We ran rev-vdW-DF2 on an ordered monolayer of the alcohol C8H18O (R-OH → RO* + H*, R = octyl, H* on a surface anion) on bare m-HfO2(-111) surface (4.58 molecules per nm², 2 per cell) (remark: not checked against measurements; protons moved, so the layer isn't quite the equation's product) and found that its average reaction energy per adsorbate (uncoated surface and gas as reference, negative = favourable) is -1.94 eV and its grafting energy per unit area from the vapour onto the ungrafted surface (negative = favourable) is -8.9 eV/nm².
We ran HISS on Ga on As's site near the interface of pseudomorphic Al0.25Ga0.75As on GaAs(001) (4.9 Å into the Al0.25Ga0.75As from interface 1, at a site bonded to 1 Al + 3 Ga) (remark: one site in one model; one charge is only metastable; not converged with the cell's size; the same calculation in HSE06 missed its lab check) and found that its energy of the +2/+1 transition level relative to the valence-band edge of GaAs is -0.11 eV.
When Cl_O in amorphous In-Ga-Zn-O (In:Ga:Zn = 5:1:6) (mean over sites) is calculated with HSE06 hybrid DFT (remark: a learned potential made the glass; not checked against measurements), the energy change on filling the oxygen vacancy from ½Cl2 (charge 0 before and +1 after, Fermi level at the conduction band edge, negative if favourable) is -1.71 eV and the energy change on filling the oxygen vacancy from ½Cl2 (charge +2 before and +1 after, Fermi level at the conduction band edge, negative if favourable) is -1.48 eV.
We ran optB88-vdW//rev-vdW-DF2 on the reaction AlBr2I* → AlBr2* + I* on Al-terminated γ-TiAl(110) (remark: this method puts whole depositions too far uphill) and found that its reaction energy with each species adsorbed separately is -0.02 eV.
We ran r²SCAN-D4/SMD//B3LYP-D4 on the H3PO4-assisted SiH(OH)2-NHSiH3 + H2O reaction (aqueous Si–N cleavage, silicon nitride cluster model) (3 further explicit waters, etchant at 1 mol/L, associative path) (remark: this method missed its lab check) and found that its ΔG of the reactant complex vs. separated reactants (25 °C) is 6.8 kJ mol⁻¹, its ΔG of TS1 for Si-O bond formation at 25 °C with respect to the separate reactants is 39.9 kJ mol⁻¹, its relative Gibbs energy of intermediate 1 (adduct, 25 °C, separated reactants = 0) is 16.9 kJ mol⁻¹, its Gibbs free energy of the second intermediate (adduct) relative to the separated reactants at 25 °C is 6.4 kJ mol⁻¹, its G(TS3, Si-N breaking) − ΣG(isolated reactants) at 25 °C is 10.4 kJ mol⁻¹ and its Gibbs free energy change from the separated reactants to the product complex at 25 °C is -38.4 kJ mol⁻¹.
We ran PBEsol + Landauer transport on the fcc Au(111) / fcc Cu(111) junction (listed from the bottom up, matched at 3:4 surface cells, strained by up to 0.1%, each crystal's close-packed rows turned from the last one's by 30°) (remark: the same calculation in r2SCAN missed its lab check; an idealized interface) and found that its resistance-area product is 0.259 fΩ m², its mean electron reflectivity seen from the lower Au is 8.49 %, its mean probability of electron backscattering into the upper Cu for incidence from that side is 31.2 % and its Landauer conductance per unit cross-sectional area is 0.7668 ×10¹⁵ S/m².
When the reaction Si-C + H2S → Si-SH + H-C of one molecule with one Si-C bond in amorphous SiCN:H dielectric whose H atomic fraction is 39% (represented by Si36N22C28H54) (at one 1.84 Å bond picked as typical, with the attacked Si bonded to 2 N and 2 C, and the leaving C to 2 H and 2 Si at angles of 106°, 113° and 114° to the bond) is calculated with PBE0-D3(BJ) on r²SCAN+rVV10 geometries (remark: barely checked against measurements; the glass is a bond-switching model; probably about 0.2 eV too low, to judge by coupled cluster on molecules), the transition state energy ETS (referenced to the free gas and pristine glass) is 1.91 eV and the energy barrier relative to the most stable pre-reaction complex at the bond is 1.34 eV.
When a Sn atom occupying a Ti lattice site (Sn_{Ti}) in C54-titanium disilicide is calculated with DFT (PBEsol) (remark: not checked against measurements), the algebraically smallest eigenvalue of Pij, the elastic dipole tensor (positive if the crystal expands) is 5.9 eV, the intermediate eigenvalue of the elastic dipole tensor (positive for lattice expansion) is 9.2 eV and the highest principal component of the elastic dipole tensor, P_max (positive for expansion of the host) is 15.5 eV.
When one Ar atom in amorphous Si40C44H60 (SiC:H, [H] = 42 at.%) (at one cell's bottleneck, centred 0.98 Å from the nearest atom of the undisturbed glass, closest contact Ar to H 2.23 Å) is calculated with transition-state theory on r²SCAN+rVV10 (remark: not checked against measurements; the glass is a bond-switching model; the top is approximate, as no saddle converged; uncertain by an order of magnitude or more; a real film may be far more permeable), the decimal logarithm of the permeability P (mol m⁻¹ s⁻¹ Pa⁻¹) of that simulation cell in the dilute-gas limit at 25 °C is -57.3, the decimal logarithm of the permeability P (mol m⁻¹ s⁻¹ Pa⁻¹) of that simulation cell in the dilute-gas limit at 200 °C is -41.4 and the decimal logarithm of the permeability P (mol m⁻¹ s⁻¹ Pa⁻¹) of that simulation cell in the dilute-gas limit at 400 °C is -33.4.
We ran r²SCAN molecular dynamics on the recoil ejection of H from the surface of Si(100)-(2×1), with one H on each dimer atom (kick along the outward normal to the H atom, which has 1 H-Si bond to the surface and is outermost, 1.18 nm² cell at 0 K) (remark: this method missed its lab check on differences between elements' cohesive energies; from the kinematics of one elastic head-on hit from behind, so not a sputtering threshold) and found that its minimum He ion energy needed to transfer the threshold recoil energy is 5.62 eV, its minimum Ne ion energy needed to transfer the threshold recoil energy is 19.9 eV, its minimum Ar ion energy needed to transfer the threshold recoil energy is 37.7 eV, its minimum Kr ion energy needed to transfer the threshold recoil energy is 77.0 eV, its minimum Xe ion energy needed to transfer the threshold recoil energy is 120 eV and its threshold electron energy for knock-on ejection is 1.66 keV.
We ran optB88-vdW//rev-vdW-DF2 on MoO(NH)(OH) adsorbed on the Mo/N-terminated (001) surface of β-Mo2N (remark: the same calculation in rev-vdW-DF2 missed its lab check) and found that its formation energy (reference phases: Mo(s), NH3(g), H2O(g), H2(g)) is -2.65 eV.
When an O vacancy holding one H (charge 0; as H on metal; the missing O was bonded to 3 Ga; nearest metals Ga at 1.8 Å, Ga at 1.8 Å, Ga at 2.5 Å, Ga at 3.1 Å and Ga at 3.4 Å) in amorphous Ga2O3 is calculated with HSE06 on r²SCAN geometries (remark: not checked against measurements; a learned potential made the glass; this form is never the stable one in HSE06), the standard deviation of the complete electron paramagnetic resonance line shape from hyperfine coupling to indium, gallium and hydrogen nuclei is 110.2 mT, the standard deviation of the full EPR spectrum due to In, Ga and H hyperfine splittings excluding the largest-contributing nucleus is 14.4 mT and the normalized participation ratio of the spin density (~180-atom cell) is 0.029.
When the loss of one H atom from adsorbed NH2NH to the Ru(0001) surface, leaving NH2N* and H* is calculated with harmonic transition-state theory on optB88-vdW//rev-vdW-DF2 (remark: the same calculation in rev-vdW-DF2 missed its lab check on barriers), the log10(k1/s⁻¹), forward step, T = 200 °C is 1.4, the log10(k1/s⁻¹), forward step, T = 300 °C is 3.5, the log10(k1/s⁻¹), forward step, T = 400 °C is 5.0 and the log10 of the reverse rate constant in s⁻¹ at 300 °C, per site at unit coverages is 0.8.
When the reaction Ni(acac)* → Ni* + acac* on Ni/Si-terminated NiSi(111) (acac: acetylacetonate) is calculated with rev-vdW-DF2 (remark: this method missed its lab check; the barrier may be far too high, as the path may not begin at the reactant's lowest pose), the intrinsic activation energy of the surface step, from the adsorbed reactant is 0.83 eV.
When Zr(NEtMe)4 adsorbed on bare bixbyite In2O3(111) (coverage 0.56 per nm², intact) is calculated with HSE06-D3//r²SCAN+rVV10 (remark: not checked against measurements), the adsorption energy (negative if bound) is -3.36 eV.
We ran PBEsol (partly with r²SCAN force constants) + T-matrix and Boltzmann transport on an Er atom occupying a Zn lattice site (Er_{Zn}) in rhombohedral indium gallium zinc oxide [#160] (ordered model, charge +1, no free-carrier scattering, averaged over directions) (remark: the same calculation in r2SCAN missed its lab check on dopants that give free carriers; the defect's scattering is probably a little low; the real, disordered material conducts heat much less well) and found that its phonon thermal conductivity at 300 K and a defect density of 1 × 10¹⁷ cm⁻³ is 23.2 W/m·K, its lattice thermal conductivity κL (300 K, 1e18 defects/cm³) is 23.1 W/m·K, its lattice thermal conductivity at 300 K for a defect concentration of 1 × 10¹⁹ cm⁻³ is 21.9 W/m·K, its lattice thermal conductivity κL (300 K, 1e20 defects/cm³) is 17.3 W/m·K and its κ_lat(300 K) at a defect concentration of 1×10²¹ cm⁻³ is 9.69 W/m·K.
When a C atom (bonded to 3 H and C; one of 4 alike) of intact adsorbed Ti(OEt)4 on α-cristobalite SiO2(101) surface with 4.9 single silanol groups per nm² (coverage 0.61 per nm²) is calculated with HSE06 ΔSCF on r²SCAN+rVV10 geometries (remark: its lab check passed, but had no case like this), the C 1s core ionization energy (relative to the vacuum level of the surface with no adsorbate, calibrated using one experimental peak) is 290.04 eV.
When H in an interstitial position (H_{i}) in wurtzite indium nitride (charge +1, no free-carrier scattering, 1e20 defects/cm³, 300 K, relaxation-time approximation) is calculated with PBEsol (partly with r²SCAN force constants) + T-matrix and Boltzmann transport (remark: the same calculation in r2SCAN missed its lab check on dopants that give free carriers; the defect's scattering is probably a little low; from a small supercell, whose images affect the defect strongly; the host's gap nearly or wholly closes in this functional; rough, as an atom is too loosely held to be harmonic), the frequency below which phonons contribute 50% of κL is 1.7 THz and the phonon mean free path ℓ at which the normalised accumulated κ is 50% is 240 nm.
When hexagonal niobium disilicide(10-11) surface [#181] (outer planes as cut: Si/Si/Si/NbSi at depths of 0.0/0.1/0.7/1.2 Å) is calculated with r²SCAN+rVV10//rev-vdW-DF2 (remark: not checked against measurements), the specific surface energy (at mid-range chemical potentials) is 2.3 J/m2.
We ran r²SCAN+rVV10//rev-vdW-DF2 on the surface reaction CH3OH(ads) + Br(ads) → CH3O(ads) + HBr(ads) on Mo(111) (remark: not checked against measurements) and found that its reaction energy with each species adsorbed separately is 1.53 eV.
When Mn at the Σ9 (111)/(-1-15)[1-10] asymmetric tilt grain boundary in fcc Cu (one solute atom per 1.00 nm²) is calculated with DFT (PBEsol) (remark: only its sign in r2SCAN was checked against measurements), the solute-induced change in the work of separation per solute atom in the Rice-Wang model, lowest-energy site on either fracture surface (negative = embrittling) is 0.17 eV.
When the reaction MoCl5 → MoCl4* + Cl* at a full inhibitor layer of 3-hexyne (bound by hexyne + H* → C6H11*; 2.7 per nm²), less one molecule per cell, on amorphous TiO2 surface with an OH density of 4.1 nm⁻² (1.46 nm² cell, gas at 10 Pa) is calculated with transition-state theory on r²SCAN+rVV10 (remark: not checked against measurements; an unconfirmed saddle; one patch of a glass that a learned potential made; the product can fall back, so it assumes a further step that takes 1 s; with estimated vibrations), the log10 of net reaction events per site per second at 250 °C, disregarding competing reactions is -2.2, the log10 of net reaction events per site per second at 400 °C, disregarding competing reactions is -4.0 and the log10 of net reaction events per site per second at 550 °C, disregarding competing reactions is -5.8.
We ran r2SCAN meta-GGA on an O atom (bonded to 1 In and 2 Ga at 1.83 to 2.07 Å) in amorphous InGaZnO_x (In/Ga/Zn molar ratio 2/1/1) (defect-free, quenched sample 6) (remark: such values missed their lab check; a learned potential made the glass) and found that its ¹⁷O NMR quadrupolar coupling parameter C_Q is 5.24 MHz and its electric field gradient asymmetry parameter is 0.31.
When the reaction 1/2 Ru(s) + N2O(g) → 1/2 RuO2(s) + N2(g) is calculated with r²SCAN+rVV10//rev-vdW-DF2 (remark: not checked against measurements), the reaction energy without zero-point or thermal corrections is -2.28 eV, the ΔG_rxn (200 °C, each gas at 1 bar) is -2.23 eV, the ΔG_rxn (300 °C, each gas at 1 bar) is -2.21 eV and the ΔG_rxn (400 °C, each gas at 1 bar) is -2.20 eV.
We ran PBE0-D3(BJ)//ωB97X-D3(BJ) on electron-impact cracking of WOCl4(OH2) gas to WOCl3(OH2)⁺ + Cl + 2e⁻ (remark: not checked against measurements) and found that its thermochemical threshold Eth(0 K) is 10.53 eV.
We ran CCSD(T)//ωB97X-D3(BJ) on the gas-phase dissociative ionization e⁻ + Ti(OMe)2 → Ti(OMe)⁺ + OCH3 + 2 e⁻ (remark: not checked against measurements) and found that its thermochemical threshold Eth(0 K) is 11.27 eV.
We ran ωB97X-D3(BJ) on gaseous LaEtCl2⁺ (doublet, cation of: dichloro(ethyl)lanthanum) and found that its zero-point energy is 1.740 eV.
When the aqueous conversion of [MoF4(H2O)2] (octahedral, triplet) to [MoF4(H2O)2] (octahedral, singlet) is calculated with r²SCAN-D4/SMD//B3LYP-D4 with no outer waters (remark: not checked against measurements; a structure keeps a stray imaginary mode), the standard-state Gibbs free energy change (25 °C) is 96.0 kJ mol⁻¹.
We ran rev-vdW-DF2 on r²SCAN+rVV10 geometries on one W atom on free-standing pristine monolayer 1H-WSe2 (remark: the same calculation in r2SCAN+rVV10 missed its lab check) and found that its transition-state energy for penetration relative to the free atom is -1.31 eV.
When the gas-phase reaction InMe2(NHtBu) → InMe2 + NHtBu is calculated with a collision-limit estimate on r²SCAN-D4//PBE0-D3(BJ) (remark: not checked against measurements), the upper bound on log10(k∞/s⁻¹) at 200 °C is -9.8, the upper bound on log10(k∞/s⁻¹) at 300 °C is -4.6 and the upper bound on log10(k∞/s⁻¹) at 400 °C is -0.9.
We ran r²SCAN with spin–orbit coupling on Sr3Al2Si2 [Immm] (r2SCAN structure, axes a < b < c) and found that its Sharvin conductance per unit area through the (111) plane is 0.225 ×10¹⁵ S/m².
We ran ωB97M-V/SMD//B3LYP-D4 with 12 explicit outer waters on [Ba(C6H5O7)(H2O)5]⁻(aq) (dodecahedral, singlet, ligand bound by 1 alcohol OH and 2 carboxyl O, protonated at coordinated alcohol O; ligand, in any protonation state: citrate) and found that its net IAO charge on the outer-sphere waters is -0.21 e.